Calculated properties

crystal, symmetry, case, theory, remark, result
reaction Zr(C2H4)Cp2Cl* → ZrCp2Cl* + C2H4* on Al-terminated D023-ZrAl3(110), -, -, harmonic transition-state theory on optB88-vdW//rev-vdW-DF2, "the same calculation in rev-vdW-DF2 missed its lab check on barriers; a lower path, on which other bonds change too, may exist; the barrier may be far too high, as the path may not begin at the reactant's lowest pose", "log10(k1/s⁻¹), forward step, T = 200 °C 6.0; log10(k1/s⁻¹), forward step, T = 300 °C 7.1; log10(k1/s⁻¹), forward step, T = 400 °C 7.9; log₁₀(k_−1/s⁻¹), reverse step, per site with θ = 1 for each reacting adsorbate, T = 300 °C 2.0"
hafnium zirconate (HfZrO4), No. 7, "C–N complex (C_O–N_O), polar orthorhombic phase, Hf and Zr in alternate (001) planes, charge 0, spin 1/2, on the O site with 2 Hf and 2 Zr at a mean 2.19 Å and the O site with 2 Hf and 2 Zr at a mean 2.19 Å, about C1 symmetry, nucleus: Hf with 6 O at 2.02 to 2.22 Å and 1 N at 2.41 Å, 3.63 Å from the atom with the most spin", r2SCAN on HSE06 geometries, -, Voronoi atomic spin population ρ 0.025 electrons
CH3C(CH)O_ads → CH3CCH_ads + O_ads on aluminum-terminated NiAl(100), -, -, r2SCAN+rVV10//rev-vdW-DF2, the same calculation in rev-vdW-DF2 missed its lab check; the surface itself rearranges, activation energy (Ea) relative to the adsorbed reactant state 0.79 eV
cubic gallium monoarsenide, -, "N interstitial, Cs-symmetric defect, net charge -1", r2SCAN meta-GGA, -, "N–As bond length at the defect (64-site supercell, single k-point) 1.840 Å; total magnetic moment (spin contribution) 0 Bohr magnetons"
2H-aluminium nitride, -, "Sc–Si complex (Sc_Al–Si_Al), charge 0, spin 1/2, about C1 symmetry, nucleus: Sc with 4 N at 2.05 to 2.13 Å, part of the defect and with the most spin", DD-PBE0 on HSE06 geometries, -, Voronoi atomic spin population ρ 0.358 electrons
monoclinic zirconium(IV) oxide, -, "Os-for-Zr substitution, charge -1, spin 1/2, about C1 symmetry, nucleus: O with 3 Zr at 2.14 to 2.29 Å and 1 Os at 2.21 Å, 2.21 Å from the atom with the most spin", r2SCAN on HSE06 geometries, in a test radical the isotropic part was over 25% off the all-electron value, ¹⁷O A_iso -6.44 MHz; ¹⁷O anisotropic hfi parameter (A∥ − a)/2 -2.54 MHz
bare W(110), -, "band of the W-O stretch of O bonded to C and two W (mixed with the skeletal bend at C bonded to O, Ru and three W; one mode per cell) at the reacting site after the step Ru(dmbd)(CO)3 → Ru(dmbd)(CO)2* + CO* (dmbd = 2,3-dimethylbutadiene), 1.1 nm² cell", r2SCAN+rVV10, such values missed their lab check in r2SCAN+rVV10; the product may have lower forms, harmonic frequency 316 1/cm; harmonic frequency with H replaced by D 316 1/cm
elemental tantalum (Ta), No. 229, diffusion of interstitial Li, optB86b-vdW on r2SCAN geometries, not checked against measurements; too small to resolve in some methods; activation energies built on it missed their lab check, Em (3D) -0.01 eV
rutile germanium(IV) oxide, -, "Fe-for-Ge substitution, charge +1, spin 3/2, about D2h symmetry, nucleus: O with 1 Fe at 1.88 Å and 2 Ge at 1.91 Å, 1.88 Å from the atom with the most spin, mean of 2 alike", r2SCAN on HSE06 geometries, -, ¹⁷O CQ 8.17 MHz; Voronoi atomic spin population ρ 0.021 electrons
single silver atom on the (100) face of iron, -, -, transition-state theory on RPBE, "the same calculation in r2SCAN+rVV10 missed its lab check on barriers; the prefactor is assumed, and may be tenfold off", adatom-surface atom exchange rate per path at 25 °C 0.0039 s⁻¹; adatom-surface atom exchange rate per path at 100 °C 3.4 s⁻¹; adatom-surface atom exchange rate per path at 250 °C 7800 s⁻¹; adatom-surface atom exchange rate per path at 400 °C 560000 s⁻¹
"In-Ga-Zn oxide (amorphous, 4:2:3 metal atomic ratio)", -, "O atom (bonded to 2 In, 1 Ga and 1 Zn; 3.04 Å from the defect) at an O vacancy (charge 0; the missing O was bonded to 1 In, 1 Ga and 1 Zn; nearest metals Ga at 1.7 Å, Zn at 1.9 Å, In at 2.4 Å, Zn at 3.0 Å and Zn at 3.5 Å)", LAK on r2SCAN geometries, such values missed their lab check; a learned potential made the glass, ¹⁷O quadrupole coupling constant (C_Q) 2.62 MHz
the reactant complex of the gas-phase oxidative addition IrCl(CO)2 + CH3OH → IrH(CH3O)Cl(CO)2, -, singlet, ωB97X-D3(BJ), -, r(O–H) of the scissile bond 0.98 Å; Mayer bond index of the O-H bond that the reaction cleaves 0.91; iridium–oxygen distance for the bond that the reaction forms 2.14 Å; Mayer bond order of the new Ir–O bond made by the reaction 0.33; iridium–hydrogen distance for the bond that the reaction forms 2.48 Å; Mayer bond order of the new Ir–H bond made by the reaction 0.00
"In-Ga-Zn oxide (amorphous, 3:2:1 metal atomic ratio)", -, "O atom (bonded to 3 In and 1 Zn; 3.91 Å from the defect) at an O vacancy holding one H (charge +1; as H on metal; the missing O was bonded to 1 In, 1 Ga and 2 Zn; nearest metals Ga at 1.9 Å, Zn at 2.3 Å, In at 2.5 Å, Zn at 2.6 Å and Ga at 3.2 Å)", r2SCAN meta-GGA, "not checked against measurements; a learned potential made the glass; includes a lasting rearrangement of the glass; without the cell's charged background, about 0.2 eV higher per unit of positive charge; with the core hole its sign may differ", initial-state ΔBE(O 1s) vs. the O mean in the defect-free film -0.07 eV; initial-state ΔBE(O 1s) vs. the same atom without the defect 0.06 eV
cubic Y2O3, Ia-3, "Ni migration by the interstitial mechanism, path: the lowest for long-range travel, charge +2", HSE06 hybrid DFT, not checked against measurements, migration barrier Em 1.30 eV; activation volume for migration (positive when the barrier increases with pressure) 3.8 Å³
"In-Ga-Zn oxide (amorphous, 1:3:6 metal atomic ratio)", -, "O atom (bonded to 2 In and 2 Zn; 2.53 Å from the defect) at an O vacancy (charge +2; the missing O was bonded to 1 In, 1 Ga and 2 Zn; nearest metals Ga at 2.2 Å, Zn at 2.2 Å, Zn at 2.3 Å, In at 2.5 Å and Zn at 2.9 Å)", HSE06 on r2SCAN geometries, such values missed their lab check; a learned potential made the glass, ¹⁷O quadrupole coupling constant (C_Q) 5.61 MHz
non-crystalline InGaZnO4 carrying 6.9 OH per nm² of surface, -, "surface O atom (bonded to Ga and In, and to Ta of the adsorbate; 0.4 Å below the adsorbate-free surface's top heavy atom) beside the adsorbed product of the step O-H* + O-Ta(NtBu)(NEt2)2* → (O)2Ta(NtBu)(NEt2)* + HNEt2 (earlier: Ta(NtBu)(NEt2)3 binds at O-H and loses NEt2 as HNEt2), coverage 0.86 × 10¹⁴ cm⁻²", PBEsol ΔSCF on r2SCAN+rVV10 geometries, "its lab check passed, but had no case like this; one small patch, and a learned potential made the glass; the surface is metastable, as it has a lower form; the product may have lower forms", "O 1s binding energy (referenced to the vacuum level of the adsorbate-free surface, calibrated to one measured line) 535.18 eV; O 1s CLS relative to the substrate component 0.54 eV"